Calculated properties

MACE-MPA-0 (machine-learned potential) run on SnGeO2 (Pc) (remark: doubtful: it includes the strain energy of another functional's geometry) finished: E_mix (ref. GeO and SnO, both Pca21) = -11.39 meV/atom
MACE-MPA-0 (machine-learned potential) run on Sn3GeO4 (P1) (remark: doubtful: it includes the strain energy of another functional's geometry) finished: E_mix (ref. GeO and SnO, both Pca21) = -5.278 meV/atom